First-principles data

r2SCAN+rVV10 predicts that TiRu(110) grown on SnTe(100) has a closest atomic contact across the interface of 2.65 Å and an interface dipole (ID) of 0.156 eV.
r2SCAN+rVV10 predicts that LaH2(110) grown on GaSe(0001) [P63/mmc] has a closest atomic contact across the interface of 3.04 Å and an interface dipole (ID) of -2.01 eV.
r2SCAN+rVV10 predicts that fcc Co(111) grown on Mg2Ge(111) has a closest atomic contact across the interface of 2.56 Å and an interface dipole (ID) of 2.06 eV.
r2SCAN+rVV10 predicts that Pm-3m Ni3Si(100) on P21/c HfO2(10-1) has a closest atomic contact across the interface of 1.91 Å and an interface dipole (ID) of 0.888 eV.
r2SCAN+rVV10 gives NiSb2(010) grown on BaWO4(001), coincidence cell 4 a closest atomic contact across the interface of 2.70 Å and an interface dipole (ID) of 0.324 eV.
r2SCAN+rVV10 gives Hf2S(10-12) grown on SrTe(100) a closest atomic contact across the interface of 3.02 Å and an interface dipole (ID) of 1.48 eV.
r2SCAN+rVV10 gives Zr(0001) grown on Sb2S3(100) a closest atomic contact across the interface of 2.50 Å and an interface dipole (ID) of -0.0851 eV.
r2SCAN+rVV10 gives MoSi2(110) grown on Pr2O2S(0001) a closest atomic contact across the interface of 1.74 Å and an interface dipole (ID) of 1.33 eV.
r2SCAN+rVV10 predicts that Fm-3m Au(100) on P4/nmm Bi2OS2(001) has a closest atomic contact across the interface of 2.59 Å and an interface dipole (ID) of 1.02 eV.
r2SCAN+rVV10 gives ScAl3(111) grown on BaTe(100) a closest atomic contact across the interface of 2.81 Å and an interface dipole (ID) of 1.25 eV.
r2SCAN+rVV10 gives Fm-3m NdS(100) on Cmcm BaZnOS(110), fit 2 a closest atomic contact across the interface of 2.21 Å and an interface dipole (ID) of -0.457 eV.
r2SCAN+rVV10 predicts that Al(111) grown on CaMgC2O6(10-11) has a closest atomic contact across the interface of 1.96 Å and an interface dipole (ID) of 1.44 eV.
r2SCAN+rVV10 gives orthorhombic perovskite BaTiO3(100) grown on ScNiSb(100) a closest atomic contact across the interface of 1.82 Å.
r2SCAN+rVV10 predicts that TaN(10-10) [P-6m2] grown on PtF4(100) has a closest atomic contact across the interface of 2.13 Å and an interface dipole (ID) of -3.98 eV.
r2SCAN+rVV10 predicts that Sb(01-15) grown on SrS(100) has a closest atomic contact across the interface of 3.37 Å and an interface dipole (ID) of 0.313 eV.
r2SCAN+rVV10 gives Fe3C(110) grown on SiC(100) [F-43m] a closest atomic contact across the interface of 1.45 Å and an interface dipole (ID) of -1.64 eV.